Computed values

compound, symmetry, system, method, result
Mg5Sc3, No. 139, "Mg_Sc× defect (8-fold site), 32-atom cell, Mg-rich", PBEsol, formation energy 0.29 eV
TiNb7Al4C4, P3m1, "Mo substituting for Nb (site 3 of 7), 14.3% Mo", PBEsol, density of states within about 0.4 eV of the Fermi level 0.394 states/eV per atom
RbCl3, No. 166, "F_Cl defect (2-fold site), 4.17% F", r2SCAN, mean distance from the doped site to its 2 nearest neighbours 2.027 Å
BiSb3Se6, No. 11, "S_Se defect (site 4 of 6), 1 in 24", r2SCAN, substitution energy -0.07 eV